DFT results

## GaSiO3 in P-31m, no. 162
DFT-r2SCAN results
Fröhlich coupling constant α for electrons: 1.44
binding energy of the electron polaron: 130 meV
effective mass of the electron polaron: 0.55 m_0
hole polaron coupling constant (Froehlich alpha): 1.96
polaronic binding energy of a hole: 182 meV
m_pol (holes): 1.1 m_0

## CsSnF3 (cesium tin fluoride) in Pnma, no. 62
DFT-r2SCAN results
per cent change in a-axis length for a unit-cell volume change of 1 per cent: 0.70
Δb/b (%) per 1% ΔV/V: -0.01
% change in c per 1% change in cell volume: 0.31

## CaFeV(P2O7)2 in P1, no. 1
r2SCAN+U and HSE06 results
remark: signs depend on the cell's orientation
e21: 0.08 C/m²
e22: 0.16 C/m²
e23: 0.06 C/m²
e24: -0.25 C/m²
e25: -0.07 C/m²
e26: -0.07 C/m²

## InAsS in P21/m, no. 11, T = 300 K
r2SCAN+rVV10 results
median mean free path Λ of thermal energy carriers: 4.3 nm
median phonon group velocity (heat-carrying modes): 2.0 km s⁻¹
median lifetime of the phonons responsible for heat conduction: 2.2 ps

## TiIrPtZn in I-4m2, no. 119
PBEsol with spin–orbit coupling results
Eliashberg coupling constant λ: 0.22
relative contribution of the three lowest phonon branches to λ: 40 %
superconducting Tc: 0.00 K
anisotropic Tc: 0.00 K
γ (with electron-phonon mass enhancement): 3.8 mJ/(K² mol of formula units)
Fermi-level density of states g(EF) summed over spin: 0.33 per eV per atom

## ordered Sn0.125Ge0.875Te in R3m, no. 160
r2SCAN+rVV10 results
average linear thermal expansion coefficient at 300 K: 13.7 ppm/K
mean coefficient of linear thermal expansion from 300 to 1000 K: 13.8 ppm/K
αL (full QHA, 300 K): 14.9 ppm/K
mean Gruneisen coefficient γ(300 K): 0.96
thermal pressure slope αV·KT at 300 K: 1.4 MPa/K
zero-point volume expansion: 0.22 % of volume

## γ-molybdenum monocarbide, conduction-band electrons
r2SCAN with spin–orbit coupling results
remark: The undoped crystal's own electrons and holes change the coefficient by 10 μV/K or more up to 10²¹ per cm³ at 300 K, up to 10²¹ at 600 K and up to 10²¹ at 900 K, and the second set's often at heavier doping and lower temperature too. Those values, of which some even have their sign reversed, hang on the overlap, and on giving electrons and holes the same relaxation time. r2SCAN can close a real gap. HSE06 gives these bands no gap
Seebeck coefficient S at T = 900 K and doping concentration 1e+18 cm⁻³: 17 μV/K
Seebeck coefficient S at T = 900 K and doping concentration 1e+19 cm⁻³: 17 μV/K
Seebeck coefficient S at T = 900 K and doping concentration 1e+20 cm⁻³: 17 μV/K
Seebeck coefficient S at T = 900 K and doping concentration 1e+21 cm⁻³: 16 μV/K

## InPSe3S in P1, no. 1
DFT-r2SCAN results
Fröhlich α for holes: 1.2
Fröhlich coupling constant αe: 1.4

## K2SbF5 in Cmcm, holes
r2SCAN with spin–orbit coupling results
remark: The holes are so heavy that they may hop rather than move in bands, which the calculation assumes
Seebeck coefficient S at T = 300 K and doping concentration 1e+18 cm⁻³: 762 μV/K
Seebeck coefficient S at T = 300 K and doping concentration 1e+19 cm⁻³: 563 μV/K
Seebeck coefficient S at T = 300 K and doping concentration 1e+20 cm⁻³: 365 μV/K
Seebeck coefficient S at T = 300 K and doping concentration 1e+21 cm⁻³: 165 μV/K

## Mg6TiO8 in Fm-3m, no. 225, T = 600 K
DFT-r2SCAN results
median mean free path Λ of thermal energy carriers: 16 nm
median phonon group velocity (heat-carrying modes): 5.3 km s⁻¹
median lifetime of the phonons responsible for heat conduction: 2.9 ps

## L12 TiZn3 in Pm-3m
DFT-r2SCAN results
scattering efficiency per unit path length and solid angle of the strongest Raman peak: 0 ×10⁻⁹ per cm per sr
total Raman scattering efficiency: 0 ×10⁻⁹ per cm per sr

## cubic perovskite cesium cadmium bromide in Pm-3m, no. 221
r2SCAN+rVV10 and r2SCAN results
Fröhlich coupling constant α for electrons: 2.40
binding energy of the electron polaron: 38 meV
effective mass of the electron polaron: 0.31 m_0
hole polaron coupling constant (Froehlich alpha): 5.58
effective LO phonon energy ħω_LO: 15 meV